Calculated properties

crystal & space group & functional & remark & result \\
\hline
GaAuSe₂ & P4₂/m, no. 84 & DFT (PBEsol) & - & computed E_g (direct) 2.534 eV \\
ordered CdS₀.₂₅Te₀.₇₅ & C2/m, no. 12 & r2SCAN meta-GGA & - & electronic DOS in a window of about ±0.2 eV centered on the Fermi energy 0.241 states/eV per atom \\
GaAgZr₄ & I422, no. 97 & r2SCAN meta-GGA & - & formation energy from the elements -0.24 eV per atom \\
Al₂ZnLaSi & Fmm2, no. 42 & r2SCAN meta-GGA & - & a-axis lattice constant 5.996 Å; b lattice parameter 6.005 Å; lattice parameter c 10.76 Å; density ρ 4.907 g/cm³; mean nearest-neighbour distance 2.641 Å; average distance from Si to its 5 nearest neighbors 2.579 Å \\
NbCaNO₂ & P4mm, no. 99 & RPA@r2SCAN & - & formation energy from the elements -2.37 eV per atom \\
SnPbTe₂ & R3m, no. 160 & CHGNet 0.3.0 (machine-learned potential) & - & volume per atom 34.2 A^3/atom \\
Sr2MgAu & R3m & HSE06 hybrid DFT & - & computed band gap E_g 0.00 eV \\
Ba2CaMgN8 & C2 & DFT (PBEsol) & - & electronic DOS in a window of about ±0.4 eV centered on the Fermi energy 0.492 states/eV per atom; G_VRH 14.45 GPa; Hill-averaged Young's modulus 39.06 GPa; highest phonon frequency at q = 0 for the cell used in the calculation 1594 cm-1; ν_H 0.351; polycrystalline longitudinal sound velocity 3.958 km s⁻¹ \\
MgPb2SnS4 & C2/m & DFT (PBEsol) & doubtful & total (electronic + ionic) dielectric constant 74.2 \\
Bi₄Sn₂CdBe & I-4, no. 82 & PBEsol+D3(BJ) & doubtful: it includes the strain energy of another functional's geometry & formation energy from the elements 0.25 eV per atom \\
AlInSrTe₄ & P4/nbm, no. 125 & r2SCAN+D3(BJ)-ATM & - & mean electronic dielectric constant ε_∞ 7.392; orientationally averaged refractive index in the long-wavelength limit 2.719 \\
Mo₂TiS₅Se & P3m1, no. 156 & DFT-LDA & - & computed band gap E_g 0.00 eV \\